Compound, Space group, experiment, Functional, G [GPa], Young's modulus of elasticity [GPa]
Sr3GaGe3, Imm2, -, r²SCAN, 33, 80
double perovskite Ba2CoMoO6, -, -, r2SCAN+U, 68, 176
CuGdSb2, P4/nmm, -, r2SCAN+rVV10, 33, 87
In3Mg6Pd, P4/mmm, -, r2SCAN+rVV10, 22, 58
RbIn3O5, Pnma, -, r²SCAN, 35, 93
La7Pd3, P63mc, -, r²SCAN, 11, 32
HfTi2Ge, Cmcm, -, r²SCAN, 73, 185
In32OP31, P-43m, -, r2SCAN+rVV10, 32, 84
C3Hg2Ti5, R-3m, -, r²SCAN, 91, 228
AgGe3Te4, Pm, -, r2SCAN+rVV10, 18, 47
FeGeTa, Pnma, -, GGA-PBEsol, 101, 264
AsMg2N3, Imm2, -, r²SCAN, 72, 184
BeCd2Te3, Cmc21, -, r2SCAN+rVV10, 20, 52
CSeZr2 MAX phase, -, -, r2SCAN+rVV10, 113, 276
Au2F8Sr, I422, -, r²SCAN, 13, 34
SrSm2S2F4, I4/mmm, -, r2SCAN+rVV10, 56, 143
F2NiO6S2, P-3, -, r2SCAN+U+rVV10, 22, 51
monoclinic Pt3Si, -, -, r²SCAN, 63, 173
Co3In2O8, C2/m, -, r2SCAN+U, 76, 201
TaRu7, P-6m2, -, r²SCAN, 162, 415
Cu8O24SnSr15, P1, -, r2SCAN+U, 55, 141
HfScSn, P4/nmm, -, LDA, 37, 98
Sr2Co2O5, Cc, -, r²SCAN, 46, 121
GeS3Sn, P21/c, -, r2SCAN+rVV10, 16, 37
BaRu2Sb2, I4/mmm, -, r2SCAN+rVV10, 38, 97
TbCoSi, P4/nmm, -, r²SCAN, 58, 144
ErPd3S4, Pm-3n, -, r²SCAN, 27, 76
B2C6Ca, Fmm2, -, r2SCAN+rVV10, 89, 221
β-BW, Cmcm, "Young's modulus = 608 GPa (β, orthorhombic Bf CrB-type)", r²SCAN, 209, 525
CCaFe, P4/nmm, -, r2SCAN+rVV10, 40, 100
LuNbO6Sr2 double perovskite, -, -, r²SCAN, 84, 213
chalcopyrite CuGaS2, -, -, r²SCAN, 39, 103